DFT results

| crystal | symmetry | system | theory | result |
|---|---|---|---|---|
| BaSnIr2O6 | C2/m | temperature: 300 | HSE06 | lattice thermal conductivity along c at 300 K by the Boltzmann equation in HSE06 3.47 W/(m K) |
| LiAl₄ | Cmmm | - | r²SCAN | net magnetic moment 0.0 μB/atom |
| Sr₂₁Nd₆O₂₆ | I4/mmm | - | r²SCAN | bulk modulus 97 GPa |
| ErScZr₂Ru₄ | P4mm | - | r²SCAN | density 9.55 g/cm³; energy above competing phases 6 meV/atom; states at Fermi level 0.38 per eV per atom |